PBE+U run on orthorhombic KMnSO4 (Pnma) finished: unit cell dimension a = 10.17 angstrom, lattice parameter b = 5.040 angstrom, lattice parameter c = 9.335 angstrom
r2SCAN run on CrFeCo2N4 (Cm), -1% biaxial strain in the (001) plane finished: unit cell dimension a = 9.827 angstrom, lattice parameter b = 2.972 angstrom, lattice parameter c = 5.266 angstrom, mass density = 6.166 g cm⁻³, average nearest-neighbor distance = 1.797 angstrom, shortest bond length from N to its first coordination sphere = 1.755 angstrom